r²SCAN + T-matrix and Boltzmann transport gives La on Ga's site in ZnInGaO4 in R3m (ordered model, neutral, 1e20 defects/cm³, 300 K, relaxation-time approximation) (remark: this method missed its lab check; the real, disordered material conducts heat much less well) a phonon mean free path (below which 50% of the heat is carried) of 220 nm.